First-principles data

Q: What does r2SCAN+rVV10 give for monoclinic (P21/c) Hf0.5Zr0.5O2 with Ti on 37.5% of the cation sites (stress-free, one quasi-random Ti12Hf10Zr10O64 cell) (remark: not checked against measurements)?
A: The smallest pseudocubic lattice constant is 5.000 Å, the intermediate pseudocubic lattice parameter is 5.076 Å and the max(a_pc, b_pc, c_pc) is 5.226 Å.

Task: estimate the transition-state theory on RPBE//r2SCAN+rVV10 result for the reaction SiH3* → SiH2* + H* (decomposition of an adsorbed fragment; the group's H moves to a surface C atom that is two bonds from its site) at two neighbouring top atoms (C-SiH3 and bare C) on 4H-SiC(000-1) with H on all other sites (surface cell area 0.98 nm²) (remark: r2SCAN+rVV10 missed its lab check on barriers).
Answer: common logarithm of the reaction rate constant over the barrier (s⁻¹) at T = 1100 °C 10.5, common logarithm of the reaction rate constant over the barrier (s⁻¹) at T = 1350 °C 10.9 and common logarithm of the reaction rate constant over the barrier (s⁻¹) at T = 1600 °C 11.1

Q: What does r2SCAN on HSE06 geometries give for scandium incorporated on the indium sublattice (Sc_In) in bixbyite indium(III) oxide (Ia-3, No. 206) (charge +1, spin 1/2, on the In site with 6 O at a mean 2.19 Å, about C1 symmetry, nucleus: Sc with 6 O at 2.06 to 2.21 Å, part of the defect, 2.19 Å from the atom with the most spin) (remark: transition-metal guests' couplings missed their lab check)?
A: The scandium-45 isotropic hyperfine constant is -16.5 MHz and the b(⁴⁵Sc) (where A_∥ = a + 2b) is -0.28 MHz.

Task: estimate the a collision-limit estimate on ωB97M(2)//PBE0-D3(BJ) result for the gas-phase reaction Ba(OEt)2 → Ba(OEt) + OEt (remark: not checked against measurements).
Answer: log10 of an upper bound on the high-pressure rate constant in s⁻¹ at 200 °C -23.3, log10 of an upper bound on the high-pressure rate constant in s⁻¹ at 300 °C -16.0 and log10 of an upper bound on the high-pressure rate constant in s⁻¹ at 400 °C -10.8

Q: What does r2SCAN-D4//ωB97X-D3(BJ) give for gaseous RuBr2 (name: ruthenium dibromide) (remark: not checked against measurements)?
A: The ionization energy without geometry relaxation is 9.27 eV, the vertical electron affinity (VEA) is 2.53 eV, the adiabatic electron affinity EA_ad is 2.58 eV and the vertical detachment energy (VDE) of the anion is 2.64 eV.

Task: estimate the r2SCAN+rVV10 result for AlMe3 adsorbed on β-Si3N4(0001) with 6.0 Cl and 6.0 NH per nm² (coverage 0.67 per nm², intact) (remark: at best metastable, as a reacted form is lower in r2SCAN+rVV10).
Answer: adsorbate net charge from Bader analysis 0.01 e and shift in the local vacuum level above the surface upon adsorption 0.19 eV

Task: estimate the DFT-r2SCAN result for Co at the Σ5 (310)[001] symmetric tilt grain boundary in fcc Rh (one solute atom per 0.91 nm²) (remark: not checked against measurements).
Answer: FS segregation energy with the solute staying at the site exposed by cleavage, substitutional site in bulk Rh as zero (negative = bound) -0.08 eV

Q: What does r2SCAN-D4//ωB97X-D3(BJ) give for the gas-phase dissociative ionization e⁻ + TiMeCl3 → TiCl3⁺ + CH3 + 2 e⁻ (remark: not checked against measurements)?
A: The minimum energy thermochemically required for the reaction at 0 K is 10.96 eV.